We ran PBEsol on Sb substituting for Te in Zn2SeTe (P-4m2) (1 in 8) and found that its substitutional energy is 1.61 eV. When Bi substituting for Se in β-InSe (P63/mmc) (1 in 16) is calculated with LDA (remark: doubtful: it includes the strain energy of another functional's geometry), the substitutional energy is 1.96 eV. We ran PET-OMAD-S (machine-learned potential) on a Zn atom occupying a Cd lattice site in rock-salt cadmium sulfide (on 1 of 16 sublattice sites) and found that its substitutional energy is 0.14 eV. When a Zr atom occupying a Bi lattice site in Li₂NbBiO₆ (R3, rhombohedral) (on 1 of 4 sublattice sites) is calculated with MACE-MPA-0 (machine-learned potential), the substitutional energy is -6.77 eV. We ran SevenNet-0+D3(BJ) (machine-learned potential) on As substituting for S (site 1 of 2) in 4H-SnS2 (P63mc) (1 in 16) and found that its substitutional energy is 1.17 eV. We ran r2SCAN on a Co atom occupying a Pd lattice site in PdCd₃ (Pm3̄m, cubic) (on 1 of 8 sublattice sites) (remark: doubtful) and found that its substitutional energy is 1.92 eV. We ran PBE+D3(BJ) on a Nb atom occupying a W lattice site in WMo₃S₈ (P6̄m2, hexagonal) (on 1 of 4 sublattice sites) and found that its substitutional energy is -0.64 eV. We ran rev-vdW-DF2 on P substituting for Se (site 3 of 4) in PtSSe (P3m1) (1 in 12) and found that its substitutional energy is 0.24 eV.